Simulation summary

Crystal  Space group  Theory  Result
luzonite Al₀.₂₅Ga₀.₇₅As  No. 215  DFT (PBE)  density 4.696 g/cm³; mean distance to the nearest neighbour 2.484 Å; lattice constant a 5.744 Å; mean distance from Al to its 4 nearest neighbours 2.480 Å; mean distance from Ga to its 4 nearest neighbours 2.490 Å
NaLi₃Al₄O₈  No. 5  DFT (PBEsol)  density 2.622 g/cm³; mean distance to the nearest neighbour 1.831 Å; lattice constant a 7.272 Å; lattice constant b 7.508 Å; lattice constant c 6.491 Å; β of the conventional cell 90.31 °
Ta₆C₂N  No. 149  DFT (PBEsol)  density 15.46 g/cm³; mean distance to the nearest neighbour 2.156 Å; lattice constant a 5.331 Å; lattice constant c 4.903 Å; mean distance from N to its 6 nearest neighbours 2.153 Å; mean distance from C to its 6 nearest neighbours 2.164 Å
Hg₂PbSn  No. 65  DFT (PBEsol)  density 11.62 g/cm³; mean distance to the nearest neighbour 3.156 Å; lattice constant a 3.381 Å; lattice constant b 5.702 Å; lattice constant c 10.78 Å; mean distance from Pb to its 12 nearest neighbours 3.406 Å
BaSrTiNbO₆  No. 47  DFT (PBE)  density 5.803 g/cm³; mean distance to the nearest neighbour 2.185 Å; lattice constant a 4.049 Å; lattice constant b 5.705 Å; lattice constant c 5.719 Å; mean distance from Sr to its 12 nearest neighbours 2.844 Å
Mg₃Cd₃Zn₆Se₈S₄  No. 8  DFT (PBEsol)  density 4.586 g/cm³; mean distance to the nearest neighbour 2.415 Å; lattice constant a 6.999 Å; lattice constant b 12.13 Å; lattice constant c 13.32 Å; β of the conventional cell 90.03 °
Tl₂ScAlF₈  No. 139  DFT (r2SCAN)  density 5.572 g/cm³; mean distance to the nearest neighbour 2.041 Å; lattice constant a 5.404 Å; lattice constant c 12.91 Å; mean distance from Al to its 6 nearest neighbours 1.799 Å; mean distance from Sc to its 6 nearest neighbours 2.006 Å
In₈TeSeS₆  No. 8  DFT (PBE)  density 4.902 g/cm³; mean distance to the nearest neighbour 2.581 Å; lattice constant a 10.08 Å; lattice constant b 8.167 Å; lattice constant c 11.86 Å; β of the conventional cell 113.9 °